First-principles data

| formula | space group | case | method | remark | result |
|---|---|---|---|---|---|
| MgCdTe2 | P-4m2 | (112) facet | DFT (r2SCAN) | on (112), next to Cd and Te | barrier to splitting adsorbed H2 in r2SCAN 1.65 eV; barrier to splitting gaseous H2 in r2SCAN 1.56 eV; transition-state energy for splitting H2 in r2SCAN 1.56 eV |
| Sr2SnO4 | Pbam | (111) surface | DFT (r2SCAN) | on (111), next to O and Sr | barrier to splitting adsorbed H2 in r2SCAN 0.09 eV; transition-state energy for splitting H2 in r2SCAN -0.02 eV; energy of H2's fragments side by side in r2SCAN -0.36 eV |
| ZnBe2Se3 | Cc | (010) facet | DFT (r2SCAN) | on (010), next to Se and Zn | barrier to splitting adsorbed H2 in r2SCAN 1.11 eV; barrier to splitting gaseous H2 in r2SCAN 1.04 eV; energy of H2's fragments side by side in r2SCAN 0.96 eV; transition-state energy for splitting H2 in r2SCAN 1.04 eV |
| Cu2HgSiSe3S | Cm | (010) facet | DFT (r2SCAN) | on (010), next to Cu | barrier to splitting adsorbed H2 in r2SCAN 0.83 eV; barrier to splitting gaseous H2 in r2SCAN 0.78 eV; transition-state energy for splitting H2 in r2SCAN 0.78 eV |
| Ra2MnO3 | Pnma | (210) facet | DFT (r2SCAN) | on (210), next to O and Ra | barrier to splitting adsorbed H2 in r2SCAN 0.10 eV; transition-state energy for splitting H2 in r2SCAN -0.03 eV |
| AcRhAsO | P4/nmm | (102) facet | DFT (r2SCAN) | on (102), next to Rh | barrier to splitting adsorbed H2 in r2SCAN 0.26 eV; transition-state energy for splitting H2 in r2SCAN 0.16 eV; energy of H2's fragments side by side in r2SCAN 0.13 eV |
| BaTiN2 | P4/nmm | (001) facet | DFT (r2SCAN) | on (001), nearest to Ba and N | barrier to splitting adsorbed H2 in r2SCAN 0.09 eV; transition-state energy for splitting H2 in r2SCAN 0.00 eV |
| Sc4GeTe3 | Cmmm | (201) facet | DFT (r2SCAN) | on (201), next to Ge and Sc | barrier to splitting adsorbed H2 in r2SCAN 0.75 eV; barrier to splitting gaseous H2 in r2SCAN 0.53 eV; energy of H2's fragments side by side in r2SCAN 0.44 eV; transition-state energy for splitting H2 in r2SCAN 0.53 eV |
| Ba4P2S | Cc | (010) facet | DFT (r2SCAN) | on (010), next to Ba and P | barrier to splitting adsorbed H2 in r2SCAN 0.23 eV; barrier to splitting gaseous H2 in r2SCAN 0.13 eV; energy of H2's fragments side by side in r2SCAN -0.25 eV; transition-state energy for splitting H2 in r2SCAN 0.13 eV |
| MoAlSi | Fdd2 | (010) facet | DFT (r2SCAN) | on (010), nearest to Mo | barrier to splitting adsorbed H2 in r2SCAN 0.06 eV; transition-state energy for splitting H2 in r2SCAN -0.71 eV; energy of H2's fragments side by side in r2SCAN -1.03 eV |
| Ni2ZnGa | Fm-3m | (110) facet | DFT (r2SCAN) | on (110), next to Ni | barrier to splitting adsorbed H2 in r2SCAN 0.02 eV; transition-state energy for splitting H2 in r2SCAN -0.12 eV; energy of H2's fragments side by side in r2SCAN -0.92 eV |
| Ni2Cu2Zn3Sn | I-42d | (110) surface | DFT (r2SCAN) | on (110), next to Ni | barrier to splitting adsorbed H2 in r2SCAN 0.12 eV; transition-state energy for splitting H2 in r2SCAN -0.13 eV |
| WRh4Zn3 | P4/mmm | (100) facet | DFT (r2SCAN) | on the RhZn side of (100), next to Rh | barrier to splitting adsorbed H2 in r2SCAN 0.04 eV; energy of H2's fragments side by side in r2SCAN -0.73 eV; transition-state energy for splitting H2 in r2SCAN -0.60 eV |
| RbW2O6 | Pmma | (100) facet | DFT (r2SCAN) | on (100), next to W | barrier to splitting adsorbed H2 in r2SCAN 0.17 eV; barrier to splitting gaseous H2 in r2SCAN 0.09 eV; transition-state energy for splitting H2 in r2SCAN 0.09 eV |
| Zn2Mn2GaRhO8 | P4_32_12 | (100) facet | DFT (r2SCAN) | on (100), next to O and Rh | barrier to splitting adsorbed H2 in r2SCAN 0.53 eV |
| KSbO3-type La3Ir3O11 | - | (110) facet | DFT (r2SCAN) | on the O side of (110), next to Ir | barrier to splitting adsorbed H2 in r2SCAN 0.62 eV; transition-state energy for splitting H2 in r2SCAN -0.18 eV |